First-principles data

According to HSE06 ΔSCF on r2SCAN+rVV10 geometries, a Zn atom (in C6H18HfN3OZn; bonded to O and N, and to 2 O of the surface) of the adsorbed product of the step Zn-O-H* + Hf(NMe2)4 → Zn-O-Hf(NMe2)3* + HNMe2 (earlier: ZnMe2 binds at O-H and loses Me as CH4, then H2O replaces the grafted group's Me with OH, releasing CH4) on α-cristobalite SiO$_2$(101) with 4.9 Q³ silanols/nm² (surface concentration Γ = 0.61 nm⁻²) (remark: its lab check passed, but had no case like this; its calibration, in a metal, may not carry over; the product may have lower forms) has a BE(Zn 2p3/2) relative to E$_{vac}$ of the surface prior to adsorption (single-line experimental calibration) of 1027.55 eV. At the LAK on r2SCAN geometries level, an O vacancy (charge +1; the missing O was bonded to 1 In, 1 Ga and 1 Zn; nearest metals In at 1.7 Å, Zn at 1.9 Å, Ga at 2.7 Å, Zn at 2.9 Å and Zn at 3.6 Å) in low-density non-crystalline InGaZnO$_4$ (mass density 4.75 g/cm³) (remark: not checked against measurements; a learned potential made the glass; this form is never the stable one in HSE06) shows an In, Ga and H hyperfine-induced ESR width (SD of the full spectrum about its centre) of 210.7 mT, a standard deviation of the full EPR spectrum due to In, Ga and H hyperfine splittings excluding the largest-contributing nucleus of 15.7 mT and a spin delocalization (participation ratio, fraction of the ~170-atom cell) of 0.048. At the B2GP-PLYP-D3(BJ)//ωB97X-D3(BJ) level, the gas-phase dissociative ionization e⁻ + GaMe(O2CH) → GaMe + O2CH⁺ (rearranged) + 2 e⁻ (remark: not checked against measurements) shows a thermodynamic threshold (T = 0 K) of 10.69 eV. According to r²SCAN, the Σ51 (117)[1-10] symmetric tilt grain boundary in CsCl-type RuAl (remark: not checked against measurements) has a grain boundary energy of 1.546 J/m^2 and an excess volume per unit area of 0.19 Å. At the r2SCAN-D4//ωB97X-D3(BJ) level, dissociative ionization of gas-phase FeCl$_2$(CO) by electron impact to give FeCl(CO)⁺ + Cl + 2e⁻ (remark: not checked against measurements) shows a thermodynamic threshold (T = 0 K) of 11.94 eV. At the DD-PBE0 on r2SCAN geometries level, an interstitial Zn atom in amorphous hydrogenated silicon carbonitride, a-SiCN:H, containing 21 at.% H (Fermi level at the middle of the band gap) (remark: not checked against measurements; the glass is a bond-switching model; no lower charge was tried; the guest binds to a flaw of the glass in some cells) shows a ground-state charge state of 0.00 e. At the r2SCAN ΔSCF level, an O atom (neighbours Ga at 1.83 Å (which has 4 O), Ga at 1.84 Å (4 O), Zn at 2.08 Å (5 O); 2.86 Å from the defect) at an O vacancy holding one H (charge -1; as H on metal; the missing O was bonded to 1 In and 2 Ga; nearest metals Ga at 1.8 Å, Ga at 2.0 Å, Ga at 2.8 Å, In at 3.0 Å and Zn at 3.3 Å) in amorphous phase of In-Ga-Zn-O with 1:3:2 cation stoichiometry (remark: not checked against measurements; a learned potential made the glass; metals trap two of the electrons, and in HSE06 such forms are almost never as stable as charge +1; includes a lasting rearrangement of the glass; without the cell's charged background, about 0.2 eV higher per unit of positive charge) shows an O 1s chemical shift in binding energy, referenced to the average of all O sites in the defect-free film of -0.49 eV. According to PBEsol, the band of the rock of GeH3 bonded to Si (mixed with the motion of the slab's own bonds; 2 modes per cell) at the reacting site after the step GeH4(g) → GeH3* + H* (at the two atoms of one dimer (bare Si and bare Si)) on (2×1) reconstruction of clean Si(001) (supercell cross-section 2.4 nm²) (remark: not checked against measurements; the product may have lower forms) has an infrared band strength per cell for out-of-plane polarisation of 0.7 km/mol. At the vdW-DF2 level, Cr(acac)3 adsorbed on bare Cu(111) (coverage 0.67 per nm², intact) (remark: the same calculation in r2SCAN+rVV10 missed its lab check; partly dissociated, with a bond stretched by over 18%) shows an adsorbate binding energy E$_b$ (more negative = stronger binding) of -0.13 eV. According to r2SCAN on r2SCAN+rVV10 geometries, a free-standing (101) film of 8 cation layers cut from monoclinic (P21/c) HfO2 (bare) (remark: not checked against measurements) has an E$_{surf}$ (mean of both faces) of 1.9 J/m^2, an energy above the bulk monoclinic (P21/c) polymorph of 595.3 meV per cation and an absolute vacuum-level difference between the two surfaces of 0.01 eV. At the ωB97M-V//ωB97X-D3(BJ) level, H⁻ production by DEA to gas-phase AsH$_2$(NH$_2$) with AsH(NH$_2$) as the neutral fragment (remark: not checked against measurements) shows a thermodynamic threshold (T = 0 K) of 2.10 eV. At the ωB97M-V//ωB97X-D3(BJ) level, gaseous MoO(acac)2 (name: bis(acetylacetonato)oxomolybdenum) (remark: a ground state's spin is unsure) shows a C 2p character of the added electron's orbital in the geometry-optimised anion of 65 %, an O 2p character of the added electron's orbital in the geometry-optimised anion of 20 %, a H 1s character of the added electron's orbital in the geometry-optimised anion of 8 % and a r$_{rms}$ (added-electron orbital, anion at its optimized geometry) of 2.3 Å. At the r²SCAN level, a substitutional Be impurity at the Al site (Be$_\text{Al}$) in corundum (Al$_2$O$_3$) (charge +1, C1 but nearly C3 symmetry, local vibrational mode: the highest of 2) (remark: may lie within the host's longitudinal optical band) shows a mode kinetic energy fraction on the defect Be of 0.58, a kinetic energy distribution (KED) fraction for the more strongly contributing of 2 O atoms located 1.59 Å from the defect Be of 0.11, a kinetic energy distribution (KED) fraction for the more weakly contributing of 2 O atoms located 1.59 Å from the defect Be of 0.10 and a vibration angle of the defect's Be atom with respect to the c-axis of 89 °. According to DD-RSH-CAM, a substitutional Ca impurity at the Ga site (Ca$_\text{Ga}$) in GaN has a shortest Ca–N bond length, q = +1 of 2.18 Å, a displacement of Ca from the lattice site in charge state +1 of 0.16 Å, a shortest Ca–N bond length, q = 0 of 2.19 Å, a displacement of Ca from the lattice site in charge state 0 of 0.14 Å, a shortest Ca–N bond length, q = -1 of 2.17 Å and a displacement of Ca from the lattice site in charge state -1 of 0.02 Å. According to r2SCAN+rVV10//rev-vdW-DF2, gaseous RuC4O4 in the saturated vapor over solid Ru3(CO)12 (crystalline molecular solid, P21/c symmetry, primitive-cell Z = 4) (remark: the same calculation in rev-vdW-DF2 missed its lab check on differences between like compounds; melting and decomposition are ignored) has a vapor mole fraction y$_i$ at P$_{sat}$ = 1 Torr of 3.5e-09. At the PBEsol (partly with r2SCAN force constants) + T-matrix and Boltzmann transport level, F on a lattice site (F$_\text{C}$) in cubic diamond (C) (charge state +1, free-carrier scattering neglected, defect concentration 1 × 10²⁰ cm⁻³) (remark: the same calculation in r2SCAN missed its lab check on dopants that give free carriers; from a small supercell, whose images affect the defect strongly) shows a lattice thermal conductivity at 300 K with defect scattering from the mass difference only of 1630 W m-1 K-1 and a lattice thermal conductivity at 300 K with defect scattering from force-constant changes only of 692 W m-1 K-1. At the ωB97M-V//ωB97X-D3(BJ) level, the gas-phase dissociation In(tBu)3⁺ → In(tBu)2 + tBu⁺ (remark: not checked against measurements) shows a D(0 K) of 1.91 eV. According to B2GP-PLYP-D3(BJ)//ωB97X-D3(BJ), the gas-phase EI fragmentation pathway PFCl + e⁻ → PF + Cl⁺ + 2e⁻ (remark: not checked against measurements) has a thermodynamic threshold (T = 0 K) of 16.30 eV. According to r²SCAN, In2O3 (Ia-3) with F on 2.08% of the O sites (9.5×10²⁰ cm⁻³) (periodic array of neutral dopants, at the undoped r2SCAN lattice, no spin-orbit coupling) (remark: not checked against measurements) has a doping-induced valence band edge shift (aligned at the host cores) of -0.027 eV, a Bloch spectral weight of the VB edge of 97 %, a F contribution to the valence band maximum of 0.0 %, a doping-induced conduction band edge shift (aligned at the host cores) of -0.078 eV, a fraction of spectral weight preserved at the conduction band edge of 99 % and a proportion of the CBM wavefunction residing on F of 0.3 %. At the PBEsol + Boltzmann transport with a constant mean free path level, orthorhombic Ba$_2$Cd$_3$Bi$_4$ (Cmce) (at the r2SCAN equilibrium geometry, lattice constants ordered a < c < b) (remark: the same calculation in r2SCAN missed its lab check; without dispersion, so weakly bound layers or chains may lie too far apart; the mean Hall coefficient's sign depends on the scattering that is assumed; may not be converged; so anisotropic that a polycrystal's value can lie far from the mean) shows a weak-field ordinary Hall coefficient at 295 K with the magnetic field along the a axis of 28.9 ×10⁻¹⁰ m³/C, a normal Hall coefficient at 295 K (low field along b, negative for n-type conduction) of 8.38 ×10⁻¹⁰ m³/C, an ordinary weak-field Hall coefficient at 295 K with the field along the c axis (negative for electron-like carriers) of 7.18 ×10⁻¹⁰ m³/C and a 295 K ordinary Hall coeff. (low field, avg. over directions, − for electrons, + for holes) of 14.8 ×10⁻¹⁰ m³/C. At the HSE06 level, N on C's site next to a vacancy of Si in 4H-SiC (P63mc) (4H polytype, charge -1, spin 1, on the hexagonal site of C and the quasi-cubic site of Si, about Cs symmetry, nucleus: Si with 4 C at 1.82 to 1.90 Å, 1.82 Å from the atom with the most spin, mean of 2 alike, the lower in isotropic coupling's size of 2 such) (remark: the isotropic part lacks core polarization) shows a ²⁹Si isotropic hyperfine coupling constant of 13.8 MHz and an axial spin-dipolar term b of the ²⁹Si A-tensor (A∥ = a$_{iso}$ + 2b) of 0.13 MHz. According to ωB97M-V/SMD//B3LYP-D4, the aqueous Si(OH)$_3$-OSiH$_3$ + HF reaction (Si–O cleavage, SiO$_2$ cluster model) (associative attack at 1 molar etchant, with 3 more water molecules included explicitly) (remark: this method missed its lab check; the change with temperature is unreliable) has an effective activation Gibbs energy at 80 °C (maximum rise above the lowest preceding minimum, reactants included) of 67.8 kJ mol⁻¹ and a decadic logarithm of the Eyring–Polanyi rate per bond in s⁻¹ at 80 °C with etchant at 1 mol dm⁻³ of 2.8. At the HSE06 on r2SCAN geometries level, heavily silicon-doped In$_2$O$_3$ (Ia-3) with 6.25% indium-site substitution (1.9×10²¹ cm⁻³) (dopants: neutral and periodic, site neighbors: 6 O, lattice: undoped r2SCAN, site symmetry: -3, SOC: off) (remark: not checked against measurements; another form is close in energy, and other methods may prefer it) shows an E$_F$ − E$_{CBM}$ of the pure host at equal electron concentration with a homogeneous compensating background charge of 1.774 eV. According to r²SCAN, an O atom (bonded to 4 In; to 3 In without the defect; 2.95 Å from the defect) at interstitial H (charge -1; as a hydroxyl; nearest metals In at 2.4 Å, In at 2.6 Å, In at 2.6 Å, Ga at 2.7 Å and In at 3.0 Å) in amorphous In-Ga-Zn oxide (In:Ga:Zn = 5:1:3) (remark: such values missed their lab check; a learned potential made the glass; the structure isn't a minimum in HSE06; it may ionize in a larger cell; metals trap two of the electrons, and in HSE06 such forms are almost never as stable as charge +1) has a nuclear quadrupole coupling constant C_Q of ¹⁷O of 3.09 MHz and an EFG asymmetry parameter η of 0.59.